Computed values

| Compound | Space group | System | Method | Remark | Result |
|---|---|---|---|---|---|
| HfTi2Al4 | I4/mmm | In substituting for Al, 1 in 16 | DFT (r2SCAN) | - | a-axis length 6.682 Å; lattice parameter c 5.379 Å; mean dopant–neighbour distance over the 9 closest atoms 2.832 Å; change in average atomic volume 1.282 % |
| Ag2In2S3Te | C2 | As substituting for S (site 2 of 2), 1 in 12 | r2SCAN+rVV10 | - | total spin magnetic moment of the cell 1 μB; max. atomic spin moment ms 0.321 μB |
| monoclinic Hf2TeS3Cl4 | Cm | - | HSE06+D3(BJ) | - | computed bandgap energy 2.25 eV |
| CuF3 | - | neutral Va(F) center in a sheet, 32-site supercell | DFT (r2SCAN) | doubtful: two programs disagree under PBEsol | total spin magnetic moment of the cell 15 μB; max. atomic spin moment ms 1.205 μB |